Calculations on thermal-mode ALD Mo on Mo(110) (precursor: Mo(CH2CHCHCH2)3, co-reactant: H2O) (doses: 10 Pa for 2 s then 100 Pa for 10 s, with 5 s purges) with a mean-field microkinetic model on rev-vdW-DF2 (worse than guessing on published processes) (remark: this model missed its lab check; the precursor already loosens a ligand as it lands; the model has no sink for the precursor's carbon, so any that stays limits growth; saturation is unsure, as dense layers rebuild the surface; no growth of Mo, with solid MoO2 favoured; that may be false, as this functional puts deposition too far uphill; not yet steady) yield a net Mo growth per cycle at 100 °C of 0.00 atoms/nm².
Calculations on thermal ALD, film: Mo3Si, starting surface: Mo3Si(110), Si-terminated, pulse sequence: MoBr4, Si2H6 (doses: 10 Pa for 2 s then 100 Pa for 10 s, with 5 s purges) with a mean-field microkinetic model on RPBE//rev-vdW-DF2 (worse than guessing on published processes) (remark: this model missed its lab check; growth from the precursor alone may be false; some by-products' volatility is assumed; self-limited growth, off the film's composition) yield a net Mo growth per cycle at 100 °C of 2.9 atoms/nm² and a net Si growth per cycle at 100 °C of 5.8 atoms/nm².
Calculations on thermal ALD of MoSi2 on Si-terminated tetragonal MoSi2(112) from Mo(N(CH3)2)4, then SiH4 (doses: 10 Pa for 2 s then 100 Pa for 10 s, with 5 s purges) with a mean-field microkinetic model on optB88-vdW//rev-vdW-DF2 (worse than guessing on published processes) (remark: this model missed its lab check; growth from the precursor alone may be false; the model has no sink for the precursor's carbon, so any that stays limits growth; unlimited, CVD-like growth from an endless supply of gas, off the film's composition, with solid Mo2C favoured) yield a net Mo growth per cycle at 400 °C of 1800 atoms/nm² and a net Si growth per cycle at 400 °C of 130 atoms/nm².